Computed values

crystal & symmetry & system & functional & remark & result \\
\hline
Fe₃SnGe & No. 166 & (101̄1) face, 8.5 Å thick & PBEsol+DMFT & - & largest lasting moment of a d shell in the paramagnet 2.066 μB; largest instantaneous moment of a d shell 2.461 μB \\
CaScPt₂Ga₂ & No. 164 & - & DFT (LDA) & - & density of states within about 0.4 eV of the Fermi level 0.588 states/eV per atom \\
Li2Ba2PSb & P-6m2 & - & DFT-HSE06 & - & computed widest gap near the Fermi level 1.339 eV; computed gap between filled and empty levels 1.339 eV \\
YRh₂GaSi & No. 129 & (100) face, 8.1 Å thick & HISS & - & computed band gap 0.00 eV \\
Y₅Rh₂Au & No. 69 & neutral Au antisite on the Y site (Au_Y) (4-fold site), calculated in a cell of 32 atoms & DFT-r2SCAN & - & density of states within about 0.4 eV of the Fermi level 0.778 states/eV per atom \\
Hf2Zn2Ga & Cmmm & - & r2SCAN+SOC & - & formation energy -0.34 eV/atom \\
Ga5AlN5P & Cm & neutral P-on-N antisite (site 5 of 5), 36-atom cell & r2SCANh & - & computed widest gap near the Fermi level 0.911 eV; computed gap between filled and empty levels 0.911 eV \\
HfZrPtAu & No. 99 & - & DFT-r2SCAN & - & lattice constant a 3.497 Å; lattice constant c 6.245 Å; density 14.39 g/cm³; mean distance to the nearest neighbour 2.804 Å; mean distance from Au to its 14 nearest neighbours 3.101 Å; mean distance from Pt to its 14 nearest neighbours 3.092 Å \\
Ni₉Ga₂As & No. 123 & neutral Ga vacancy defect (Vac_Ga), calculated in a cell of 48 atoms & DFT-r2SCAN & - & density of states within about 0.4 eV of the Fermi level 0.668 states/eV per atom; spin polarisation near the Fermi level -36.40 %; net spin moment of the cell 9.155 μB; largest spin moment on one atom 0.498 μB \\
CaPdIn5 & P4/mmm & neutral Ca vacancy, 28-atom cell, from the pure elements & PET-OMat-S (machine-learned potential) & - & formation energy 1.66 eV \\
Nb₂O₂F₃ & No. 15 & (001) face, 5.4 Å thick & r2SCAN+rVV10 & - & surface energy 1.39 J/m2 \\
MgRuFeP₂ & No. 119 & Co-on-Ru substitution (Co_Ru), 1 out of 5 & DFT-r2SCAN & - & lattice constant a 3.879 Å; lattice constant c 9.023 Å; mean distance from the doped site to its 4 nearest neighbours 2.185 Å; change in volume per atom -1.776 % \\
Zr₃Ru₄Ga & No. 123 & neutral Ga antisite on the Zr site (Ga_Zr) (8-fold site), 32-site supercell, all Δμ = 0 relative to the elemental phases & MS1 & doubtful: it includes the strain energy of another functional's geometry & formation energy 0.63 eV \\
Ga₂Al₄N₃P₃ & No. 156 & Sn-on-P substitution (Sn_P) (next to 4 Ga), 1 out of 12 & DFT-PBEsol & - & computed gap between filled and empty levels 0.000 eV \\
K₃SeO₄F & No. 140 & Br-on-F substitution (Br_F), 1 out of 4 & DFT-r2SCAN & - & lattice constant a 7.623 Å; lattice constant c 11.43 Å; mean distance from the doped site to its 6 nearest neighbours 3.081 Å; change in volume per atom 9.557 % \\
MgAg₃Ga₃ & No. 148 & (101̄1) face, 12.2 Å thick & PET-OMat-S (machine-learned potential) & - & surface energy 0.64 J/m2 \\